Q: What does r²SCAN+rVV10//rev-vdW-DF2 give for HCl adsorbed on Si-terminated hexagonal MoSi2(10-11) (remark: the same calculation in rev-vdW-DF2 missed its lab check on binding energies; some starts fell apart, so it may be short-lived)?
A: The harmonic free energy of adsorption at 10 Pa (200 °C) is 0.69 eV, the harmonic free energy of adsorption at 10 Pa (300 °C) is 0.88 eV and the harmonic free energy of adsorption at 10 Pa (400 °C) is 1.07 eV.

Task: estimate the RPBE//rev-vdW-DF2 result for the dissociation step *CH2C(CH2)N → *CH2CN + *CH2 on the (111) facet of Cu (remark: not checked against measurements).
Answer: reaction energy (each species adsorbed separately) 0.62 eV

Task: estimate the r²SCAN+rVV10 result for tetragonal (P42/nmc) HfO2 doped with 12.5 at.% Ti (cation basis) (film constrained in plane to the (001) net of the polar phase, biaxially strained by 0%, own lowest-energy orientation, alloy modeled by one Hf28Ti4O64 SQS) (remark: the tetragonal cell is distorted, and is tetragonal only on average).
Answer: mean Bader charge of Ti 2.34 e, mean Bader charge of Hf 2.73 e and mean Bader charge of O -1.34 e

Q: What does PBE0-D3(BJ)//ωB97X-D3(BJ) (ωB97X-V for some structures) give for the gas-phase oxidative addition Ru(PhEt) + Si2H6 → Ru(PhEt)(SiH3)2 (PhEt: ethylbenzene) (remark: the same calculation in ωB97M-V missed its lab check on transition metals' reaction enthalpies; a species has a lower, rearranged form; the bond is only partly broken in the product; a species is a high-lying triplet, not what would really form)?
A: The reaction enthalpy at 298 K is -169.4 kJ/mol.